| Crystal | Case | Method | Remark | Result |
|---|---|---|---|---|
| amorphous SiO2 terminated with free OH groups at 1.4 per nm² | etch step (*O)3Si(OH) + HF(g) + H2O(g) → (*O)2SiF(OH) + *OH + H2O(g) (HF breaking the Si-O back bond, with H2O as the proton's relay), at the Si atom initially coordinated to four O atoms at 1.62, 1.63, 1.65 and 1.66 Å, breaking the 1.66 Å bond, 1.45 nm² supercell | r²SCAN+rVV10 | this method missed its lab check on barriers; one patch of a glass that a learned potential made; one site of one small amorphous model; other bonds change too; the surface is metastable, as it has a lower form | overall activation energy (maximum energy rise from any state to any later state, desorption included) 0.70 eV |
| hydroxylated (-111) surface of monoclinic ZrO2, with 4.5 bridging OH groups per nm² | reaction HfCp(OMe)3 → Hf(C5H5)(OMe)2* + OMe* (with one of the surface's OH pulled off it and onto the Hf; HfCp(OMe)3 = (cyclopentadienyl)trimethoxohafnium), cell footprint 1.33 nm², gas pressure set to 10 Pa | transition-state theory on optB88-vdW//r²SCAN+rVV10 | r2SCAN+rVV10 missed its lab check on sticking probabilities; includes a rearrangement of the surface; the product can fall back, so it assumes a further step that takes 1 s; the product is barely a minimum; with estimated vibrations | log10 of the net turnover frequency in s⁻¹ at 150 °C, neglecting competing reactions -10.4; log10 of the net turnover frequency in s⁻¹ at 250 °C, neglecting competing reactions -8.2; log10 of the net turnover frequency in s⁻¹ at 350 °C, neglecting competing reactions -6.7; log10 of the net turnover frequency in s⁻¹ at 450 °C, neglecting competing reactions -5.6 |
| InGaZnO4 (amorphous, low density, 5.24 g/cm³) | O atom (bonded to 2 Ga and 1 Zn; 3.86 Å from the defect) at an O vacancy holding two H (charge +2; as one H on metal and a hydroxyl; the missing O was bonded to 2 Ga and 1 Zn; nearest metals Ga at 1.8 Å, Zn at 2.0 Å, Ga at 2.7 Å, Zn at 3.1 Å and Zn at 3.6 Å) | r²SCAN | such values missed their lab check; a learned potential made the glass | ¹⁷O quadrupole coupling C_Q (eQV_zz/h) 5.23 MHz; EFG tensor asymmetry 0.20 |
| amorphous In-Ga-Zn-O (In:Ga:Zn = 2:1:3) | O atom (bonded to 1 In, 1 Ga and 2 Zn; to 1 Ga and 2 Zn without the defect; 3.71 Å from the defect) at an O vacancy (charge +2; the missing O was bonded to 1 In, 1 Ga and 2 Zn; nearest metals Zn at 1.8 Å, In at 2.1 Å, Zn at 2.5 Å, Ga at 2.7 Å and Zn at 3.1 Å) | r²SCAN | such values missed their lab check; a learned potential made the glass; includes a lasting rearrangement of the glass | ¹⁷O quadrupole coupling C_Q (eQV_zz/h) -2.02 MHz; EFG tensor asymmetry 0.63 |
| Mo self-diffusion along the coincidence interface of Mo(001) with TiN(001) | 8:9 surface unit cells, twist angle 45°, in-plane strain in TiN of -0.7% and -0.7% | RPBE | the same calculation in r2SCAN missed its lab check; an idealized interface | Q along [010] (formation + migration) 1.94 eV; Q along [-100] (formation + migration) 1.94 eV; activation energy in the easiest direction minus the bulk value -2.01 eV |
| bond scission of adsorbed CCHCH2CCCHCHC that gives CCHCHCCCH2CC* and H* on iridium (211) | - | harmonic transition-state theory on optB88-vdW//rev-vdW-DF2 | the same calculation in rev-vdW-DF2 missed its lab check on barriers | log10 of the forward rate constant in s⁻¹ at 200 °C 6.5; log10 of the forward rate constant in s⁻¹ at 300 °C 7.9; log10 of the forward rate constant in s⁻¹ at 400 °C 8.9; log10 of the reverse rate constant in s⁻¹ at 300 °C, per site at unit coverages 5.2 |
| gas-phase reaction SiHCl3 + HF → SiHFCl2 + HCl | - | r²SCAN-D4//PBE0-D3(BJ) | - | molar enthalpy of reaction, Δ_rH_m, at 298 K -51.1 kJ mol⁻¹ |
| a-HfSiO4 | reaction Si-O + H2O → Si-OH + H-O of one molecule with one Si-O bond, attack on Si bonded to 4 O, cleaving one typical 1.62 Å bond to O that bridges 2 Si at 140° | PBE0-D3(BJ) on r²SCAN+rVV10 geometries | a learned potential made the glass; the highest of 2 saddles | calculated Eg(Γ) at the transition state 6.72 eV |
| Si(100)-(2×1) surface with one NH2 and one H per dimer (all NH2 on the same side of the dimer row) | etch step (*Si)2(*SiH)Si(NH2) + H2O(g) + H2O(g) → (*Si)(*SiH)Si(NH2)(OH) + *SiH + H2O(g) (H2O breaking the Si-Si back bond, with a second H2O as the proton's relay), computational cell spanning 1.18 nm² in the surface plane | r²SCAN+rVV10 | its k-points omit Γ, so the gap may be too wide | lowest unoccupied eigenvalue of the reacted slab, referenced to the vacuum level, with no gas-phase products present -2.91 eV |
| GaEt3 adsorbed on hydroxylated α-Al2O3(0001), with 15.3 bridging OH per nm² | adsorbed as the whole molecule, 0.73 per square nanometre | r²SCAN+rVV10 | - | net Bader charge of the adsorbate -0.06 e; change in vacuum level on adsorption 0.53 eV |
| bare Cu(111) | reaction Ru(EtCp)2 → C14H17Ru* + H* (by C-H scission; Ru(EtCp)2 = bis(ethylcyclopentadienyl)ruthenium) at a full inhibitor layer of butanethiol (bound by BuSH → C4H9S* + ½ H2; 6.1 per nm²), less one molecule per cell,, 1.48 nm² cell | r²SCAN+rVV10 | an unconfirmed saddle | reacting C-H distance at the transition state 1.85 angstrom; reacting H-Cu distance at the transition state 1.60 angstrom; reacting C-Cu distance at the transition state 2.19 angstrom |
| H at an interstitial site in amorphous In-Ga-Zn oxide (In:Ga:Zn = 1:3:6 at. ratio) | independent structural model 2 with 154 atoms | HISS + transition-state theory with r²SCAN prefactors | a learned potential made the glass; the activation energy is too high, to judge by measurements | activation energy of the defect diffusion coefficient, charge +1, 100–400 °C 1.30 eV; log D0 (base 10, D0 in cm²/s) from the Arrhenius relation D = D0 exp(-Ea/kT), q = +1, 100 to 400 °C -0.7 |